Crystal; Symmetry; Case; Functional; Remark; Result
elemental tantalum; #229; (110)[001] shear loading, all other σij = 0; r2SCAN meta-GGA; past the first instability in r2SCAN; true shear stress τ at γ = 38.5% 15.1 GPa
Si; Fd-3m; ordered alloy with As on 1 of 8 Si sites, neutral Si7As cell of symmetry P-43m, in shear on (111) along [11-2], other stresses relaxed; DFT (PBEsol); -; "true shear stress τ at γ = 36.8% 5.04 GPa; true shear stress τ at γ = 38.5% 4.93 GPa"
AlN; P63mc; ordered alloy with In on 1 of 8 Al sites, wurtzite structure, neutral Al7InN8 cell of symmetry P3m1, in shear on (10-10) along [-12-10], other stresses relaxed; RPBE; -; "true shear stress τ at γ = 21% 16.2 GPa; true shear stress τ at γ = 22.8% 16.4 GPa; true shear stress τ at γ = 24.5% 16.2 GPa; true shear stress τ at γ = 25.4% 16.0 GPa; true shear stress τ at γ = 26.2% 15.5 GPa; true shear stress τ at γ = 28% 13.8 GPa"
gallium monoarsenide; #216; ordered alloy with Sb substituting for 1 of 8 As atoms, neutral Ga8As7Sb supercell, space group F-43m, (111)[11-2] shear, all other stress components relaxed; DFT (PBEsol); -; "true shear stress τ at γ = 21% 4.37 GPa; true shear stress τ at γ = 24.5% 4.53 GPa; true shear stress τ at γ = 28% 4.49 GPa; true shear stress τ at γ = 31.5% 4.39 GPa"
InP; F-43m; in shear on (111) along [-1-12], other stresses relaxed; DFT (PBEsol); past the first instability in r2SCAN; "true shear stress τ at γ = 31.5% 7.88 GPa; true shear stress τ at γ = 35% 7.59 GPa"
zirconium boride; #191; AlB2-type, (11-22)[-1-123] shear, other stress components relaxed; r2SCAN meta-GGA; -; "true shear stress τ at γ = 1.4% 2.63 GPa; true shear stress τ at γ = 3.5% 6.60 GPa; true shear stress τ at γ = 7% 13.2 GPa; true shear stress τ at γ = 10.5% 19.5 GPa; true shear stress τ at γ = 14% 25.4 GPa; true shear stress τ at γ = 17.5% 30.7 GPa"